r2SCAN ΔSCF on HSE06 geometries gives an O atom (bonded to 1 H at 1.00 Å and 2 Ge at 1.85 to 1.93 Å; bonded to the added H; 1.7 Å into the amorphous GeO2 from the interface) at interstitial H (charge +1; 1.7 Å into the amorphous GeO2 from the interface) in a stack of Ge(001)–GeO2 interface (remark: atoms' shifts narrowly missed their lab check; one small model of the interface) an O 1s chemical shift relative to the same atom in the absence of the defect of 2.65 eV.